DFT results

A Ta–La defect pair (Ta$_{Hf}$–La$_{Hf}$) in m-HfO$_{2}$ (charge +1, spin 1/2, about C1 symmetry, nucleus: O with 2 Hf at 2.04 to 2.09 Å, 1 O at 2.09 Å and 1 La at 2.35 Å, with the most spin) was studied in r2SCAN on HSE06 geometries, where its oxygen-17 quadrupole coupling constant (QCC) equals -7.09 MHz and its spin density integrated over the atom's Voronoi cell equals 0.449 electrons.